At the r²SCAN level, trigonal La2Ni6Al in P-3m1, no. 164 shows an absorption of a small sphere in water (400 to 700 nm) of 15 μm²/μm³ and an absorption of a small sphere in water (700 to 1350 nm) of 4.0 μm²/μm³.
According to r²SCAN, tetragonal Y5IrAu4 in P4/mmm, no. 123 has a volume of 22.4 Å³/atom.
According to r²SCAN, orthorhombic BaSr2Ge4 in Immm, no. 71 has a nearest neighbours (Ge–Ge) of 2.58 Å, a nearest neighbours (Sr–Ge) of 3.26 Å and a nearest neighbours (Ba–Ge) of 3.51 Å.
At the r²SCAN+rVV10 level, rhombohedral Mn3PtTe8 in R-3m, no. 166 shows an electrons per atom (filled shells, Mn 3d) of 5.5, a band centre from the Fermi level (filled shells, Mn 3d) of -3.45 eV, an electrons per atom (filled shells, Pt 5d) of 8.9, a band centre from the Fermi level (filled shells, Pt 5d) of -4.23 eV, an electrons per atom (filled shells, Te 5s) of 1.9 and a band centre from the Fermi level (filled shells, Te 5s) of -11.44 eV.
At the r²SCAN level, Ba3Al2(HPO3)6 in R-3 shows a bulk modulus of 68 GPa.
According to r²SCAN, SrLa2Pd9 in R-3m has a resistivity times mean free path along worst axis of 70.4 ×10⁻¹⁶ Ω m².
At the r²SCAN level, Ba8Au2Ge in Cm shows an electrons per atom (filled shells, Ge 4p) of 4.4 and a band centre from the Fermi level (filled shells, Ge 4p) of -1.17 eV.
According to r²SCAN, NiPtCu in Imm2 has a bulk modulus of 195 GPa.
According to r²SCAN, rhombohedral BiCoS2 in R-3m, no. 166 has a field gradient Vzz (Bi) of 60.8 ×10²¹ V/m², a field gradient's asymmetry (Bi) of 0.00, a quadrupole coupling size (Bi) of 621 MHz, a highest NQR line (Bi) of 103 MHz, a field gradient Vzz (Co) of 2.57 ×10²¹ V/m² and a field gradient's asymmetry (Co) of 0.00.
According to HSE, monoclinic Cs2HgH2Br6 in C2/m, no. 12 has a calculated band gap of 2.63 eV.
According to r²SCAN, monoclinic HgCrPuO6 in P21/c, no. 14 has an energy of formation of -1.93 eV/atom.
At the r²SCAN level, tetragonal Sc4Ru3Pd in P4/mmm, no. 123 shows a shear modulus of 59.8 GPa, a Young's modulus of 158 GPa, a Poisson ratio of 0.32, a density of 7.39 g/cm³, a hydrostatic bulk modulus of 145 GPa and a universal anisotropy index of 0.27.
At the r²SCAN+rVV10 shifted to the HSE06 gap level, triclinic C28H32O4S2 in P-1, no. 2 shows a refractive index at 589 nm (at 13° from a) of 1.63, a refractive index at 589 nm (at 12° from b) of 1.99 and a refractive index at 589 nm (at 22° from c) of 2.16.
According to r²SCAN, orthorhombic SrAg4Ga in Cmmm, no. 65 has a width of hyperbolic range of 0.00 eV and a mean interband ε2 from 800 to 2500 nm of 24.
At the r²SCAN level, tetragonal NiPd6Sn in P4/mmm, no. 123 shows a mean Bader basin volume (Ni) of 11.4 Å³, a mean Bader basin volume (Pd) of 15.7 Å³ and a mean Bader basin volume (Sn) of 15.2 Å³.
At the r²SCAN level, tetragonal TbMn4Al8 in I4/mmm, no. 139 shows a resistivity times mean free path along worst axis of 35.7 ×10⁻¹⁶ Ω m².
At the r²SCAN level, monoclinic Fe2Ni8Cu in C2/m, no. 12 shows a mean Bader basin volume (Fe) of 10.2 Å³, a mean Bader basin volume (Ni) of 11.0 Å³ and a mean Bader basin volume (Cu) of 10.9 Å³.
According to r²SCAN, tetragonal CaNb4O6 in P4/mmm, no. 123 has a wavelength (dip in reflectance) of 460 nm and a reflectance (dip in reflectance) of 30 %.
According to r²SCAN, orthorhombic Cu5Si in Amm2, no. 38 has a permittivity at 633 nm (ε1) of -14 and a permittivity at 633 nm (ε2) of 18.
At the r²SCAN+rVV10 level, monoclinic KCuSe3 in C2/c, no. 15 shows a field gradient Vzz (K) of -0.89 ×10²¹ V/m², a field gradient's asymmetry (K) of 0.47, a quadrupole coupling size (K) of 1.30 MHz, a highest NQR line (K) of 0.675 MHz, a field gradient Vzz (Cu) of 4.74 ×10²¹ V/m² and a field gradient's asymmetry (Cu) of 0.64.
At the r²SCAN level, trigonal La3Rh2 in P-3m1, no. 164 shows an absorption of a small sphere in water (400 to 700 nm) of 14 μm²/μm³ and an absorption of a small sphere in water (700 to 1350 nm) of 6.3 μm²/μm³.
At the r²SCAN level, tetragonal Ba5PdAu4 in P4/mmm, no. 123 shows a plasma frequency of 4.47 eV, a rms Fermi velocity of 5.74 ×10⁵ m/s, a resistivity times mean free path of 15.2 ×10⁻¹⁶ Ω m², a lowest plasma frequency of 4.21 eV, a highest plasma frequency of 4.59 eV and a resistivity times mean free path along best axis of 14.1 ×10⁻¹⁶ Ω m².
At the r²SCAN level, La2Ir3PtGe4 in P-4m2 shows a states at the Fermi level per eV per atom of its element (La 5d) of 0.56, a states at the Fermi level per eV per atom of its element (La 4f) of 0.065, a states at the Fermi level per eV per atom of its element (Ir 5d) of 0.48, a states at the Fermi level per eV per atom of its element (Pt 5d) of 0.40, a states at the Fermi level per eV per atom of its element (Ge 4s) of 0.026 and a states at the Fermi level per eV per atom of its element (Ge 4p) of 0.31.
At the r²SCAN+rVV10 level, K4(O2)Br3 in C2/c shows a field gradient Vzz (O) of -24.8 ×10²¹ V/m², a field gradient's asymmetry (O) of 0.86, a quadrupole coupling size (O) of 15.3 MHz and a highest NQR line (O) of 4.15 MHz.
At the r²SCAN level, tetragonal Au6InSn in P4/mmm, no. 123 shows a mean Bader basin volume (Au) of 19.4 Å³, a mean Bader basin volume (In) of 15.4 Å³ and a mean Bader basin volume (Sn) of 17.5 Å³.
At the r²SCAN+U shifted to the HSE06 gap level, rhombohedral RbU(BO3)2 in R-3, no. 148 shows a refractive index at 589 nm (across c) of 1.83 and a refractive index at 589 nm (along c) of 1.69.
At the r²SCAN level, KCoZrS3 in P21/m shows a hole mass (along b) of 2.0 m_e and a hole mass (at 4° from [101]) of 35 m_e.
According to r²SCAN, orthorhombic Ag7Zn2InSb2 in Cmmm, no. 65 has an electrons per atom (filled shells, In 5p) of 2.5, a band centre from the Fermi level (filled shells, In 5p) of -3.39 eV, an electrons per atom (filled shells, Sb 5s) of 1.8, a band centre from the Fermi level (filled shells, Sb 5s) of -9.52 eV, an electrons per atom (filled shells, Sb 5p) of 4.1 and a band centre from the Fermi level (filled shells, Sb 5p) of -3.33 eV.
According to r²SCAN, NiTeS in Pmn21 has a mean electron mass of 0.85 m_e.
At the r²SCAN+rVV10 level, monoclinic Cs3NaTh2Te6 in C2/m, no. 12 shows a quadrupole coupling size (Th) of 645 MHz and a highest NQR line (Th) of 174 MHz.
According to r²SCAN, cubic SrAu3Sc4O12 in Im-3, no. 204 has a calculated band gap of 0.00 eV.
At the r²SCAN level, U3Ir3Sb4 in I-43d shows a volume of 22.7 Å³/atom.